Calculations on intact adsorbed TiF4 on bare Mo(110) (coverage 0.89 per nm²) with r²SCAN on r²SCAN+rVV10 geometries yield a work function (WF) of the surface with the adsorbed species of 5.05 eV.
Calculations on reacted CF2 (split into CF (on W) and F (on W)) on bare W(110) (coverage 0.88 per nm²) with r²SCAN on r²SCAN+rVV10 geometries (remark: other products may be lower) yield a work function (WF) of the surface with the adsorbed species of 5.09 eV.
With r²SCAN on r²SCAN+rVV10 geometries, we obtain for reacted H2S (split into S (on Ta) and 2 × H (on Ta)) on clean Ta(110) (surface coverage 0.81 nm⁻²) (remark: other products may be lower) a work function (WF) of the surface with the adsorbed species of 4.87 eV.
Calculations on reacted SiH3(NEt2) (split into C4H11NSi (on O and Ru) and 2 × H (on Ru)) on Ru(0001), with a quarter layer of O in hcp hollows (2×2) (coverage 0.99 per nm²) with r²SCAN on r²SCAN+rVV10 geometries (remark: other products may be lower) yield a work function (WF) of the surface with the adsorbed species of 4.31 eV.
Calculations on intact adsorbed RuO4 on distorted form of the adsorbate-free c-TaN(100) surface (surface coverage 0.65 nm⁻²) with r²SCAN on r²SCAN+rVV10 geometries (remark: the thin slab distorts; the surface is metastable, as it has a lower form; partly dissociated, with a bond stretched by over 18%; may be in another magnetic state; a bond of the surface opens) yield a work function (WF) of the surface with the adsorbed species of 4.34 eV.
With r²SCAN on r²SCAN+rVV10 geometries, we obtain for reacted WO2Cl2 (split into ClO2W (on Cu) and Cl (on Cu)) on clean Cu(111) (surface coverage 1.14 nm⁻²) (remark: other products may be lower) a work function (WF) of the surface with the adsorbed species of 5.13 eV.
Calculations on the adsorbed product of the step MoCl5 → MoCl4* + Cl* on clean Ni(111) (surface coverage 1.20 nm⁻²) with r²SCAN on r²SCAN+rVV10 geometries (remark: the product may have lower forms) yield a work function (WF) of the surface with the adsorbed species of 4.97 eV.
With r²SCAN on r²SCAN+rVV10 geometries, we obtain for intact adsorbed tBuNH2 on Ir(111), with a quarter layer of O in fcc hollows (2×2) (coverage 0.98 per nm²) a work function (WF) of the surface with the adsorbed species of 4.50 eV.
With r²SCAN on r²SCAN+rVV10 geometries, we obtain for reacted CF2 (split into CF (on Si and Ti) and F (on Ti)) on bare C54-TiSi2(001) (coverage 0.64 per nm²) (remark: the thin slab distorts; the surface is metastable, as it has a lower form; other products may be lower) a work function (WF) of the surface with the adsorbed species of 4.23 eV.